DFT-r2SCAN gives Mo3W2Al intermetallic (P4/mmm) a volume of 15.6 Å³ per atom.
DFT (LDA) gives MoTaC2 (molybdenum tantalum carbide) (P3m1) a computed band gap of 0.00 eV.